Computed values

Nb₅Ta (space group Cmmm) by the RPA on a reaction (on r2SCAN's orbitals) → energy given off on taking up H2 by the RPA 1.01 eV per molecule
Y₄Si₃ (space group I4̄3d) by the RPA on a reaction (on r2SCAN's orbitals) → energy given off on taking up H2 by the RPA 1.89 eV per molecule